Computed values

SnS2 (tin disulfide) (space group P21) / DFT (r2SCAN) / average S-site bond length (2 nearest neighbors) 2.417 angstrom